formula  system  method  remark  result
aqueous-phase Si–N bond cleavage by H2O in the silicon nitride model cluster SiF3-N(SiH3)2  associative mechanism, in pure water, 6 extra water molecules treated explicitly  ωB97M-V/SMD//B3LYP-D4  this method missed its lab check  electronic energy of the fourth transition state relative to the separated reactants (Si-N breaks) -48.7 kJ/mol; electronic energy of the product complex relative to the separated reactants -81.1 kJ/mol
free-standing (0001) La2O3 slab (hexagonal, P-3m1) comprising 4 cation layers  F-substituted ending, 1 times 2 F in place of one O, per face per 53 Å² cell, 2×2, hkl relative to a 3.9 Å × 3.9 Å × 6.1 Å cell  r²SCAN+rVV10  not checked against measurements; it may have no barrier to the lower form; only metastable  mean bond length in cation layer 1 (counted from the face with the higher vacuum level) 2.438 Å; mean bond length in cation layer 2 (counted from the face with the higher vacuum level) 2.432 Å; mean bond length in cation layer 3 (counted from the face with the higher vacuum level) 2.430 Å; mean bond length in cation layer 4 (counted from the face with the higher vacuum level) 2.415 Å